Calculated properties

- triclinic strontium tungsten nitride SrWN₃ in P1: r2SCAN+rVV10 ΔH_f -0.88 eV per atom
- Rb5Bi2Sb2 in C2/m: r2SCAN+rVV10 ΔH_f -0.52 eV per atom
- tetragonal Nb₅Ge₃(001) surface: r2SCAN meta-GGA surface energy γ 1.96 J/m2
- hexagonal intermetallic BaSn₅ in P6/mmm: r2SCAN meta-GGA average volume per atom 30.4 Å^3/atom
- pyrochlore Bi₂Ti₂O₇: HSE06 hybrid DFT calculated smallest direct band-gap energy E_g,dir 3.92 eV, crystallographic density D_x 7.63 g cm⁻³, ΔE vs. competing phases 60 meV/atom; vs measured: band gap 3.0 eV
- orthorhombic chromium boride CrB₄ in Pnnm: r2SCAN meta-GGA mean interband contribution to Im ε between 800 and 2500 nm 19.9, mean absorption cross section per unit volume of a small sphere in water at wavelengths from 700 to 1350 nm 4.0 μm² per μm³, mean absorption cross section per unit volume of a small sphere in water at wavelengths from 400 to 700 nm 8.6 μm² per μm³
- tetragonal intermetallic CaMg₈Cu₄ in I4/mmm: phonons alone in r2SCAN, at 300 K r2SCAN electron mean free path at 300 K, including any spin-orbit correction 14.3 nm, electron-phonon resistivity ρ_e-ph at T = 300 K 10.58 uOhm cm
- cubic magnesium manganese oxide Mg₆MnO₈ in Fm-3m: r2SCAN meta-GGA bulk elastic modulus 152 GPa
- orthorhombic tantalum vanadium boride TaVB₃ in Cmcm: r2SCAN meta-GGA crystallographic density D_x 9.64 g cm⁻³, ΔE vs. competing phases 19 meV/atom, cohesive energy 7.05 eV per atom, N(E_F) 0.35 per eV per atom
- tetragonal hafnium silicide Hf₃Si₂(301) surface in P4/mbm: r2SCAN meta-GGA surface energy γ 2.32 J/m2
- rhombohedral CuSbS₃(0001) surface in R-3: r2SCAN+D4 VBM depth below vacuum 5.93 eV
- MnAuSe4 in P2/m: r2SCAN meta-GGA ΔH_f -0.35 eV per atom
- Cu2S3 in Fdd2: r2SCAN+rVV10 bulk elastic modulus 47 GPa
- rhombohedral protactinium vanadium oxide PaV₃O₆ in R3: r2SCAN+U calculated smallest direct band-gap energy E_g,dir 0.63 eV
- tetragonal DyZnAsO in P4/nmm: r2SCAN meta-GGA ΔH_f -2.06 eV per atom
- tetragonal BaZnPF in P4/nmm: r2SCAN+rVV10 crystallographic density D_x 5.24 g cm⁻³, ΔE vs. competing phases -17 meV/atom, cohesive energy 4.22 eV per atom
- Ga4SnSb2Se in I-42m: r2SCAN+rVV10 crystallographic density D_x 5.44 g cm⁻³, ΔE vs. competing phases 47 meV/atom, cohesive energy 3.21 eV per atom
- orthorhombic intermetallic UAl(061) surface in Cmcm: r2SCAN meta-GGA work function φ 3.51 eV
- MnFe4 in Fmmm, (110) surface: r2SCAN meta-GGA work function φ 4.02 eV
- tetragonal intermetallic Ti₂CuIn in I4/mmm: Meep, on r2SCAN wire-grid extinction ratio (ER) at λ = 248 nm 30.9 dB, pass-axis transmittance of the wire grid at 248 nm 46 %
- K5NaNi5(P2O7)4 in P1: r2SCAN+U crystallographic density D_x 3.25 g cm⁻³, ΔE vs. competing phases -4 meV/atom
- orthorhombic scandium indium telluride ScInTe₃ in Cmc2₁: r2SCAN+rVV10 Λ_50 at 300 K (phonon BTE, r2SCAN) 51.9 nm, four-phonon (4ph) share of scattering among the phonons responsible for heat transport at 300 K from the Peierls–Boltzmann equation in r2SCAN 11.0 %
- rhombohedral MoS₂: r2SCAN+rVV10 calculated VBM–CBM gap 1.02 eV
- Li2SiS3 in Cmc21: r2SCAN+rVV10 largest longitudinal-mode acousto-optic figure of merit 4.32 10⁻¹⁵ s³/kg, maximum Brillouin figure of merit n⁷p²/(ρv) 319.4 10⁻⁹ m² s/kg, dn_avg/dP 12.84 10⁻³ per GPa, stress-optical constant C_max 6.40 per TPa
- tetragonal intermetallic ScMgSn in I4/mmm: r2SCAN meta-GGA current spin polarisation (positive for majority spin) 0.00 %, smallest principal plasma frequency 1.94 eV, maximum directional plasma frequency ω_p,max 3.25 eV, ρλ 29.5 10⁻¹⁶ Ω m², ρλ along the best axis 23.5 10⁻¹⁶ Ω m², resistivity–mean free path product along the least favorable axis 59.4 10⁻¹⁶ Ω m²
- monoclinic Al₂Ge₂O₇ in C2/c: r2SCAN, of the electrons alone, at long wavelengths n_max − n_min 0.022, n 1.721
- monoclinic intermetallic LaCdAl in C2/m: r2SCAN meta-GGA G-modulus 37 GPa, Young's modulus E 92 GPa
- triclinic copper zinc germanide Cu₆Zn₂Ge in P-1: DFT (PBEsol) net spin moment 0.00 Bohr magnetons per atom
- ScNb3O9 in P21/m, (10-2) surface: r2SCAN meta-GGA surface energy γ 0.83 J/m2
- tetragonal magnesium cadmium tin arsenide MgCdSn₂As₄ in I-4: r2SCAN+rVV10 net spin moment 0.00 Bohr magnetons per atom
- PaMoO5 in C2/c: HSE06 hybrid DFT ΔH_f -2.80 eV per atom
- KLiTiF6 in P312: r2SCAN meta-GGA G-modulus 15 GPa, Young's modulus E 38 GPa